Relaxed structures from a DFT study of interstitial O in InAl7N8 (Cm)

They can include metastable forms and reference structures, such as a clean host or a free molecule. Learned potentials proposed many of the starting structures, and made any amorphous part.

A periodic cell (Al28In4N32O, charge -1, net moment 1 μB), relaxed in HSE06:
65
Lattice="-5.0701 6.3149 5.4776 5.0701 6.3149 -5.4776 -5.1002 6.3149 -5.4806" pbc="T T T"
Al -0.039 11.046 -8.239
N -0.756 9.494 -7.464
Al -2.502 12.693 -7.472
N -0.579 12.646 -7.358
Al -2.647 9.483 -7.349
Al -2.655 15.805 -7.322
N -2.935 12.775 -5.722
N -3.018 6.341 -5.46
N -3.177 9.524 -5.477
In -0.018 9.477 -5.513
N 2.08 9.517 -5.498
In -5.036 12.605 -5.478
Al -0.05 12.665 -5.479
N -3.178 15.82 -5.46
Al -0.021 6.331 -5.447
N 1.916 6.409 -5.395
Al -5.112 15.78 -5.429
Al -2.535 11.196 -4.796
Al 2.541 7.96 -4.554
N -0.698 7.806 -4.482
Al -2.569 7.926 -4.525
N -5.738 8.021 -4.503
N -5.795 10.942 -4.469
N -0.698 11.177 -4.507
Al -2.562 14.223 -4.547
N -5.733 14.287 -4.47
N -5.77 17.265 -4.501
O -3.496 11.889 -3.511
N 1.889 4.769 -2.758
N 1.873 7.938 -2.789
N -3.195 4.739 -2.733
Al -0.024 4.768 -2.749
Al -5.108 7.947 -2.748
N -3.187 7.9 -2.706
Al -0.023 7.87 -2.746
Al -5.033 11.077 -2.705
Al -0.072 11.069 -2.739
Al -5.086 14.237 -2.729
N -3.185 14.316 -2.702
N -0.72 6.319 -1.957
N -5.863 9.474 -1.991
N -0.789 12.623 -1.997
Al -2.713 12.59 -1.863
Al -2.504 3.194 -1.84
N -0.581 3.175 -1.831
Al -2.609 6.299 -1.831
N -0.573 9.446 -1.805
N -3.395 10.82 -1.752
Al -7.597 12.629 -1.802
N -5.696 12.678 -1.801
Al -2.453 9.3 -1.646
In -5.044 9.501 -0.073
In -0.03 12.636 -0.053
Al -0.038 3.193 0.024
N -3.168 6.304 0.023
N -2.947 9.353 0.18
Al -7.626 11.073 0.94
Al -2.559 11.055 0.903
Al -2.55 4.741 0.961
N -5.748 7.814 0.978
Al -2.52 7.81 1.038
N -5.744 11.165 0.984
Al -5.133 7.875 2.731
N -3.223 4.776 2.763
N -3.208 7.851 2.81

A periodic cell (Al28In4N32O, charge -2), relaxed in HSE06 with forces of up to 0.14 eV/Å left:
65
Lattice="-5.0701 6.3149 5.4776 5.0701 6.3149 -5.4776 -5.1002 6.3149 -5.4806" pbc="T T T"
Al -0.098 11.047 -8.214
N -0.792 9.473 -7.449
Al -2.681 9.472 -7.283
N -0.652 12.633 -7.298
Al -2.552 12.652 -7.284
Al -2.672 15.787 -7.335
N -3.313 15.787 -5.596
N 1.94 6.331 -5.455
Al -0.002 6.385 -5.485
In 0.031 9.472 -5.538
N 2.132 9.473 -5.522
In -5.083 12.646 -5.48
Al -0.003 12.563 -5.484
N -2.983 6.282 -5.444
Al -5.082 9.471 -5.376
N -3.143 9.473 -5.403
N -2.985 12.661 -5.444
Al 2.548 7.908 -4.554
N -0.671 7.822 -4.491
Al -2.549 7.872 -4.514
Al -2.546 11.073 -4.513
N -0.668 11.123 -4.491
N -5.818 14.317 -4.484
N -5.816 17.258 -4.485
N -5.746 7.988 -4.442
N -5.744 10.955 -4.442
Al -2.511 14.322 -4.449
N 1.872 7.876 -2.754
Al -0.049 4.729 -2.738
N 1.884 4.767 -2.692
Al -5.129 7.906 -2.694
N -3.211 7.919 -2.703
Al -0.044 7.878 -2.744
Al -5.128 11.037 -2.695
N -3.211 11.024 -2.703
Al -0.043 11.067 -2.744
Al -5.169 14.212 -2.736
N -3.318 4.83 -2.648
N -3.32 14.113 -2.649
Al -2.47 3.157 -1.974
N -0.73 6.316 -1.959
N -0.73 12.628 -1.957
N -5.834 9.472 -1.935
N -0.647 9.473 -1.851
Al -2.628 6.327 -1.821
Al -2.55 9.472 -1.821
Al -7.621 12.608 -1.807
N -5.721 12.625 -1.821
Al -2.627 12.618 -1.821
N -0.458 3.158 -1.679
N -3.131 6.297 0.022
N -3.014 9.472 0.009
Al -0.082 9.472 0.004
In -10.151 12.615 -0.001
In -5.15 9.472 0.057
Al -2.52 4.723 0.924
N -5.631 7.654 0.957
Al -2.592 7.89 0.961
Al -7.579 10.935 1.029
Al -2.591 11.054 0.961
N -5.629 11.293 0.955
O -6.916 9.471 1.829
N -3.196 4.755 2.723
Al -5.119 7.901 2.741
N -3.187 7.863 2.785

A periodic cell (Al28In4N32O, charge +2, net moment 2 μB), relaxed in HSE06 with forces of up to 0.48 eV/Å left:
65
Lattice="-5.0701 6.3149 5.4776 5.0701 6.3149 -5.4776 -5.1002 6.3149 -5.4806" pbc="T T T"
Al 0.018 11.029 -8.135
N -0.734 9.464 -7.428
Al -2.623 9.428 -7.265
Al -2.508 12.625 -7.286
N -0.591 12.626 -7.289
Al -2.624 15.824 -7.266
In 0.013 9.449 -5.476
Al -5.08 9.493 -5.494
N 2.122 9.452 -5.461
In -5.076 12.625 -5.497
N -2.985 12.626 -5.467
Al -5.08 15.758 -5.495
N -3.166 9.457 -5.449
Al -0.034 12.626 -5.44
N -3.165 15.795 -5.45
N 2.343 6.31 -4.961
Al -2.537 11.028 -4.567
Al -2.537 14.224 -4.567
N -0.697 7.791 -4.463
Al -2.578 7.913 -4.487
N -5.778 10.925 -4.486
N -0.666 11.146 -4.484
N -5.778 14.326 -4.487
N -5.653 8.043 -4.426
N -5.653 17.209 -4.426
Al 2.67 8.103 -4.328
N -3.204 11.003 -2.777
N -3.205 14.249 -2.778
N -3.166 4.712 -2.679
Al -0.02 4.751 -2.728
Al -5.052 7.908 -2.656
N -3.165 7.911 -2.679
Al -0.021 7.871 -2.728
Al -5.125 11.02 -2.742
Al -0.036 11.053 -2.739
Al -5.125 14.231 -2.742
N 1.902 4.718 -2.645
N 1.901 7.903 -2.645
Al -2.613 12.626 -2.1
N -0.695 6.311 -1.954
N -5.805 9.473 -1.95
Al -7.659 12.626 -1.891
N -5.77 12.626 -1.916
N -0.749 12.626 -1.936
Al -2.489 3.142 -1.826
N -0.581 3.149 -1.825
Al -2.58 6.311 -1.817
Al -2.49 9.48 -1.825
N -0.582 9.473 -1.826
O -3.632 12.63 -0.492
N -3.154 6.31 0.02
In -5.057 9.487 0.002
N -2.948 9.483 0.017
In -10.148 12.626 -0.01
N -8.02 12.625 -0.003
Al -5.517 12.626 -0.047
Al -2.563 4.751 0.945
Al -2.563 7.869 0.945
N -5.736 7.791 0.994
Al -7.648 11.024 0.991
N -5.766 11.147 1.014
Al -2.4 10.833 1.149
Al -5.106 7.884 2.738
N -3.203 7.881 2.75
N -3.203 4.742 2.75

A periodic cell (Al28In4N32O, charge +2), relaxed in DD-RSH-CAM with forces of up to 0.30 eV/Å left:
65
Lattice="-5.0701 6.3149 5.4776 5.0701 6.3149 -5.4776 -5.1002 6.3149 -5.4806" pbc="T T T"
Al 0.003 11.027 -8.149
N -0.73 9.461 -7.429
Al -2.618 9.434 -7.271
Al -2.504 12.625 -7.276
N -0.594 12.626 -7.289
Al -2.618 15.817 -7.273
In 0.015 9.444 -5.478
Al -5.101 9.494 -5.459
N -3.174 9.466 -5.456
N 2.125 9.45 -5.456
In -5.09 12.626 -5.483
N -2.98 12.626 -5.464
Al -5.101 15.758 -5.46
N -3.175 15.786 -5.457
Al -0.035 12.626 -5.438
N 2.242 6.311 -4.958
Al -2.539 11.025 -4.586
Al -2.538 14.227 -4.586
Al -2.596 7.956 -4.463
N -5.764 10.933 -4.482
N -0.67 11.145 -4.481
N -5.764 14.318 -4.482
N -0.72 7.81 -4.443
N -5.64 8.005 -4.449
N -5.64 17.246 -4.45
Al 2.699 8.117 -4.329
N -3.19 11.012 -2.773
N -3.19 14.239 -2.773
N -3.177 4.705 -2.668
N 1.903 4.728 -2.661
Al -0.028 4.754 -2.718
Al -5.066 7.909 -2.671
N -3.177 7.917 -2.668
Al -0.028 7.868 -2.718
N 1.904 7.893 -2.662
Al -5.128 11.027 -2.745
Al -0.018 11.036 -2.747
Al -5.128 14.225 -2.745
Al -2.512 12.626 -2.224
N -0.704 6.311 -1.955
N -5.8 9.476 -1.952
Al -7.66 12.626 -1.942
N -5.765 12.626 -1.889
N -0.694 12.626 -1.948
Al -2.483 3.14 -1.813
N -0.578 3.15 -1.814
Al -2.587 6.311 -1.81
Al -2.483 9.482 -1.812
N -0.578 9.472 -1.815
O -3.584 12.622 -0.448
N -3.155 6.311 0.026
In -5.055 9.493 0
N -2.945 9.487 0.022
In -10.096 12.626 -0.009
N -7.925 12.625 -0.007
Al -5.829 12.626 -0.009
Al -2.533 4.752 0.934
Al -2.533 7.87 0.935
N -5.739 7.792 0.997
Al -7.666 10.98 1.015
N -5.79 11.127 1.034
Al -2.371 10.821 1.15
N -3.194 4.732 2.738
Al -5.089 7.901 2.731
N -3.194 7.89 2.738

A periodic cell (Al28In4N32O, charge +2, net moment 2 μB), relaxed in DD-RSH-CAM with forces of up to 0.12 eV/Å left:
65
Lattice="-5.0701 6.3149 5.4776 5.0701 6.3149 -5.4776 -5.1002 6.3149 -5.4806" pbc="T T T"
Al 0.01 11.027 -8.146
N -0.734 9.461 -7.431
Al -2.622 9.429 -7.261
Al -2.499 12.626 -7.282
N -0.588 12.626 -7.291
Al -2.622 15.823 -7.261
N -2.873 6.312 -5.476
In 0.011 9.444 -5.479
Al -5.096 9.495 -5.461
N -3.174 9.464 -5.454
N 2.12 9.453 -5.457
In -5.084 12.626 -5.484
N -2.977 12.625 -5.469
Al -5.096 15.756 -5.46
N -3.173 15.787 -5.453
Al -0.038 12.626 -5.437
N 2.258 6.312 -5.004
Al -2.538 11.028 -4.579
Al -2.538 14.223 -4.579
Al -2.597 7.955 -4.463
N -5.769 10.934 -4.488
N -0.668 11.146 -4.481
N -5.769 14.317 -4.488
N -0.72 7.808 -4.448
N -5.64 8.013 -4.444
N -5.64 17.239 -4.444
Al 2.718 8.173 -4.295
Al -5.133 11.027 -2.75
N -3.196 11.008 -2.773
Al -5.132 14.225 -2.75
N -3.195 14.244 -2.772
N -3.173 4.707 -2.667
N 1.909 4.721 -2.659
Al -0.024 4.753 -2.723
Al -5.061 7.91 -2.668
N -3.173 7.914 -2.667
Al -0.024 7.869 -2.723
N 1.908 7.901 -2.66
Al -0.024 11.041 -2.745
Al -2.54 12.626 -2.186
N -0.695 6.311 -1.957
N -5.804 9.476 -1.954
N -0.707 12.626 -1.95
Al -7.665 12.625 -1.932
N -5.775 12.626 -1.897
Al -2.481 3.141 -1.816
N -0.576 3.149 -1.816
Al -2.579 6.311 -1.81
Al -2.481 9.481 -1.817
N -0.576 9.473 -1.815
O -3.556 12.624 -0.502
N -3.156 6.311 0.024
In -5.059 9.493 -0.001
N -2.949 9.484 0.02
In -10.124 12.626 -0.006
Al -5.816 12.625 -0.015
Al -2.538 4.758 0.933
Al -2.538 7.864 0.933
N -5.738 7.791 0.997
Al -7.668 10.983 1.014
N -5.79 11.129 1.031
Al -2.352 10.763 1.183
N -3.196 4.734 2.739
Al -5.093 7.896 2.733
N -3.195 7.887 2.739

A periodic cell (Al28In4N32O, charge +1, net moment 1 μB), relaxed in DD-RSH-CAM with forces of up to 0.23 eV/Å left:
65
Lattice="-5.0701 6.3149 5.4776 5.0701 6.3149 -5.4776 -5.1002 6.3149 -5.4806" pbc="T T T"
Al 0.009 11.022 -8.158
N -0.732 9.46 -7.429
Al -2.623 9.434 -7.269
Al -2.503 12.626 -7.284
N -0.586 12.626 -7.292
Al -2.623 15.818 -7.269
In -5.084 6.311 -5.476
In 0.012 9.448 -5.478
Al -5.094 9.487 -5.455
N -3.163 9.457 -5.45
N 2.121 9.451 -5.456
In -5.082 12.626 -5.486
N -2.975 12.626 -5.468
Al -5.094 15.764 -5.455
N -3.162 15.794 -5.45
Al -0.037 12.626 -5.438
N 2.288 6.311 -4.953
Al -2.538 11.03 -4.567
Al -2.538 14.221 -4.568
N -0.696 7.787 -4.46
Al -2.575 7.91 -4.492
N -5.768 10.935 -4.493
N -0.664 11.148 -4.477
N -5.768 14.316 -4.493
N -5.647 8.028 -4.438
N -5.647 17.224 -4.438
Al 2.685 8.082 -4.342
Al -5.134 11.022 -2.757
N -3.204 11.004 -2.78
Al -5.134 14.23 -2.757
N -3.203 14.248 -2.78
N -3.166 4.712 -2.68
N 1.909 4.716 -2.651
Al -0.018 4.752 -2.723
Al -5.061 7.915 -2.68
N -3.166 7.91 -2.679
Al -0.018 7.87 -2.723
N 1.909 7.906 -2.651
Al -0.039 11.055 -2.73
Al -2.631 12.626 -2.085
N -0.697 6.311 -1.959
N -5.802 9.477 -1.952
Al -7.655 12.626 -1.888
N -5.774 12.626 -1.916
N -0.764 12.626 -1.941
Al -2.489 3.143 -1.82
N -0.581 3.151 -1.817
Al -2.582 6.311 -1.814
Al -2.489 9.479 -1.82
N -0.581 9.471 -1.817
O -3.654 12.627 -0.511
Al -5.499 12.626 -0.051
N -3.155 6.311 0.026
In -5.059 9.489 -0.001
N -2.95 9.486 0.021
N -8.011 12.626 -0.002
Al -2.54 4.747 0.942
Al -2.54 7.875 0.942
N -5.735 7.788 1.001
Al -7.645 11.027 0.985
N -5.766 11.15 1.018
Al -2.385 10.854 1.135
N -3.203 4.743 2.749
Al -5.109 7.882 2.748
N -3.203 7.879 2.749

A periodic cell (Al28In4N32O), relaxed in DD-RSH-CAM with forces of up to 0.21 eV/Å left:
65
Lattice="-5.0701 6.3149 5.4776 5.0701 6.3149 -5.4776 -5.1002 6.3149 -5.4806" pbc="T T T"
Al 0 11.017 -8.158
N -0.725 9.453 -7.422
Al -2.616 9.458 -7.287
Al -2.507 12.626 -7.293
N -0.586 12.626 -7.289
Al -2.616 15.794 -7.288
N -2.934 6.311 -5.476
In 0.016 9.43 -5.473
N 2.126 9.444 -5.451
In -5.078 12.626 -5.478
N -2.972 12.626 -5.468
Al -5.093 9.485 -5.443
N -3.164 9.48 -5.45
Al -0.033 12.626 -5.435
Al -5.093 15.766 -5.443
N -3.164 15.772 -5.45
N 2.434 6.311 -5.276
Al -2.604 7.924 -4.485
N -5.749 10.936 -4.479
Al -2.531 11.052 -4.528
N -0.655 11.14 -4.487
Al -2.531 14.2 -4.528
N -5.749 14.315 -4.478
N -0.741 7.804 -4.435
N -5.638 8.022 -4.434
Al 2.669 7.968 -4.429
N -5.638 17.229 -4.434
N -3.175 4.709 -2.665
N 1.912 4.736 -2.69
Al -0.018 4.754 -2.725
Al -5.07 7.92 -2.68
N -3.175 7.913 -2.665
Al -0.019 7.868 -2.725
N 1.911 7.886 -2.69
Al -5.116 11.044 -2.73
N -3.173 11.029 -2.728
Al -0.023 11.051 -2.743
Al -5.116 14.207 -2.73
N -3.173 14.223 -2.728
N -0.698 6.311 -1.951
N -0.671 12.626 -1.994
N -5.795 9.484 -1.944
Al -7.683 12.626 -1.899
N -5.834 12.626 -1.935
Al -2.486 3.135 -1.81
N -0.573 3.154 -1.81
Al -2.585 6.311 -1.804
Al -2.486 9.486 -1.809
N -0.573 9.469 -1.81
Al -2.589 12.626 -1.838
O -3.879 12.626 -0.532
N -3.145 6.311 0.04
In -5.054 9.507 0.005
N -2.944 9.493 0.027
Al -5.584 12.626 -0.027
In -0.004 12.625 -0.017
Al -2.523 4.728 0.952
N -5.725 7.797 0.991
Al -2.523 7.895 0.952
Al -7.675 11.013 0.993
Al -2.401 10.969 1.049
N -5.811 11.133 1.042
N -3.196 4.723 2.745
Al -5.093 7.886 2.734
N -3.197 7.899 2.744

A periodic cell (Al28In4N32O, charge -1, net moment 1 μB), relaxed in DD-RSH-CAM with forces of up to 0.10 eV/Å left:
65
Lattice="-5.0701 6.3149 5.4776 5.0701 6.3149 -5.4776 -5.1002 6.3149 -5.4806" pbc="T T T"
Al -0.039 11.045 -8.239
N -0.756 9.494 -7.465
Al -2.504 12.693 -7.466
N -0.581 12.647 -7.358
Al -2.645 9.484 -7.348
Al -2.65 15.804 -7.325
N -2.935 12.773 -5.72
N -3.016 6.341 -5.462
N -3.176 9.526 -5.476
In -0.021 9.478 -5.512
N 2.081 9.514 -5.498
In -5.035 12.606 -5.471
Al -0.051 12.664 -5.477
N -3.176 15.82 -5.462
Al -0.022 6.331 -5.445
N 1.918 6.404 -5.4
Al -5.112 15.781 -5.428
Al -2.54 11.201 -4.788
Al 2.539 7.957 -4.556
N -0.697 7.804 -4.479
Al -2.566 7.924 -4.525
N -5.741 8.022 -4.502
N -5.795 10.938 -4.469
N -0.702 11.18 -4.507
Al -2.562 14.221 -4.548
N -5.735 14.292 -4.469
N -5.77 17.263 -4.499
O -3.498 11.886 -3.511
N 1.889 4.769 -2.755
N 1.874 7.937 -2.79
N -3.195 4.739 -2.733
Al -0.025 4.769 -2.748
Al -5.109 7.947 -2.75
N -3.186 7.9 -2.705
Al -0.022 7.869 -2.746
Al -5.029 11.08 -2.709
Al -0.071 11.069 -2.741
Al -5.087 14.238 -2.73
N -3.186 14.314 -2.704
N -0.719 6.319 -1.955
N -5.859 9.476 -1.995
N -0.788 12.622 -1.999
Al -2.714 12.586 -1.872
Al -2.507 3.191 -1.841
N -0.584 3.174 -1.832
Al -2.608 6.299 -1.832
N -0.575 9.446 -1.805
N -3.394 10.819 -1.753
Al -7.596 12.631 -1.803
N -5.695 12.678 -1.801
Al -2.453 9.3 -1.645
In -5.047 9.501 -0.071
In -0.032 12.636 -0.052
Al -0.039 3.192 0.025
N -3.166 6.305 0.024
N -2.948 9.358 0.177
Al -7.626 11.075 0.94
Al -2.556 11.052 0.908
Al -2.548 4.739 0.959
N -5.749 7.812 0.979
Al -2.521 7.818 1.035
N -5.744 11.168 0.986
Al -5.134 7.874 2.729
N -3.221 4.776 2.761
N -3.207 7.853 2.808

A periodic cell (Al28In4N32O, charge -2), relaxed in DD-RSH-CAM with forces of up to 0.11 eV/Å left:
65
Lattice="-5.0701 6.3149 5.4776 5.0701 6.3149 -5.4776 -5.1002 6.3149 -5.4806" pbc="T T T"
Al -0.098 11.052 -8.21
N -0.782 9.472 -7.45
Al -2.669 9.473 -7.284
N -0.652 12.64 -7.296
Al -2.55 12.651 -7.281
Al -2.673 15.787 -7.336
N -3.317 15.787 -5.602
N 1.935 6.329 -5.454
Al -0.01 6.372 -5.475
In 0.027 9.473 -5.532
N 2.13 9.471 -5.522
In -5.083 12.646 -5.479
Al -0.01 12.571 -5.475
N -2.984 6.281 -5.443
Al -5.087 9.473 -5.388
N -3.145 9.471 -5.407
N -2.983 12.663 -5.444
Al 2.55 7.908 -4.555
N -0.669 7.818 -4.488
Al -2.546 7.87 -4.516
Al -2.547 11.074 -4.517
N -0.671 11.126 -4.488
N -5.811 14.318 -4.483
N -5.811 17.256 -4.482
N -5.745 7.992 -4.447
N -5.747 10.954 -4.446
Al -2.509 14.335 -4.442
N 1.875 7.875 -2.754
Al -0.04 4.736 -2.732
N 1.889 4.764 -2.695
Al -5.129 7.91 -2.7
N -3.21 7.923 -2.705
Al -0.042 7.873 -2.744
Al -5.129 11.035 -2.7
N -3.211 11.022 -2.705
Al -0.043 11.071 -2.744
Al -5.168 14.207 -2.733
N -3.321 4.835 -2.649
N -3.32 14.11 -2.649
Al -2.468 3.158 -1.987
N -0.734 6.317 -1.958
N -0.734 12.628 -1.958
N -5.833 9.473 -1.938
N -0.646 9.472 -1.856
Al -2.632 6.328 -1.821
Al -2.547 9.473 -1.82
Al -7.621 12.608 -1.803
N -5.722 12.62 -1.819
Al -2.633 12.616 -1.821
N -0.458 3.157 -1.692
N -3.134 6.301 0.023
N -3.011 9.472 0.011
Al -0.083 9.473 0.002
In -10.154 12.613 -0.001
In -5.149 9.472 0.056
Al -2.522 4.722 0.922
N -5.632 7.663 0.965
Al -2.582 7.891 0.96
Al -7.579 10.924 1.036
Al -2.583 11.054 0.959
N -5.632 11.281 0.966
O -6.947 9.472 1.829
N -3.196 4.755 2.723
Al -5.11 7.894 2.744
N -3.18 7.866 2.784

A periodic cell (Al28In4N32O, charge +2, net moment 2 μB), relaxed in DD-RSH-CAM with forces of up to 0.21 eV/Å left:
65
Lattice="-5.0701 6.3149 5.4776 5.0701 6.3149 -5.4776 -5.1002 6.3149 -5.4806" pbc="T T T"
Al 0.02 11.023 -8.136
N -0.726 9.461 -7.427
Al -2.615 9.433 -7.277
Al -2.505 12.626 -7.291
N -0.586 12.626 -7.295
Al -2.615 15.819 -7.276
In 0.007 9.446 -5.474
Al -5.064 9.49 -5.507
N -3.157 9.458 -5.459
N 2.117 9.455 -5.454
In -5.07 12.626 -5.503
N -2.982 12.625 -5.471
Al -5.065 15.762 -5.506
N -3.157 15.793 -5.459
Al -0.042 12.626 -5.438
N 2.321 6.31 -4.96
Al -2.533 11.029 -4.566
Al -2.533 14.222 -4.567
N -0.702 7.784 -4.461
Al -2.578 7.911 -4.489
N -5.777 10.92 -4.48
N -0.665 11.15 -4.478
N -5.777 14.331 -4.48
N -5.66 8.057 -4.424
N -5.66 17.196 -4.424
Al 2.659 8.088 -4.338
N -3.198 11.002 -2.778
N -3.198 14.25 -2.779
N -3.164 4.713 -2.678
Al -0.02 4.753 -2.732
Al -5.05 7.913 -2.658
N -3.164 7.908 -2.678
Al -0.02 7.869 -2.731
Al -5.117 11.021 -2.731
Al -0.038 11.056 -2.736
Al -5.116 14.231 -2.731
N 1.901 4.717 -2.649
N 1.901 7.905 -2.649
Al -2.625 12.626 -2.086
N -0.698 6.311 -1.953
N -5.796 9.476 -1.95
Al -7.656 12.625 -1.889
N -5.77 12.626 -1.914
N -0.758 12.626 -1.937
Al -2.492 3.144 -1.818
N -0.583 3.152 -1.826
Al -2.583 6.311 -1.811
Al -2.491 9.478 -1.818
N -0.582 9.47 -1.825
O -3.637 12.629 -0.5
N -3.156 6.311 0.028
In -5.064 9.491 0.004
N -2.954 9.481 0.023
In -10.156 12.626 -0.005
N -8.028 12.626 -0.003
Al -5.498 12.626 -0.046
Al -2.57 4.749 0.946
Al -2.57 7.873 0.947
N -5.735 7.787 1
Al -7.648 11.026 0.988
N -5.772 11.153 1.017
Al -2.411 10.848 1.139
N -3.204 4.742 2.75
Al -5.107 7.881 2.741
N -3.204 7.879 2.75
